Calculated properties

monoclinic zirconia [P2_1/c, No. 14], Sc on the Zr site complexed with Ge on the Zr site, charge 0, spin 1/2, about C1 symmetry, nucleus: Zr with 7 O at 2.08 to 2.22 Å, 3.17 Å from the atom with the most spin by DD-PBE0 on HSE06 geometries (remark: a lower, rearranged state exists; the isotropic part lacks core polarization) => Zr-91 spin-dipolar hyperfine constant A_dip (A∥ = A_iso + 2A_dip) 0.23 MHz
a-InGaZnO (In:Ga:Zn = 1:3:2), Zn atom (bonded to 4 O; 3.57 Å from the defect) at interstitial H (charge -1; as H on metal; nearest metals Zn at 1.8 Å, In at 2.0 Å, Zn at 2.0 Å, Ga at 3.1 Å and Zn at 3.6 Å) by DFT-r2SCAN (remark: such values missed their lab check; a learned potential made the glass; usually not the lowest form at this charge; includes a lasting rearrangement of the glass) => ⁶⁷Zn quadrupole coupling constant (C_Q) 26.3 MHz, asymmetry ηQ of the quadrupole coupling tensor 0.35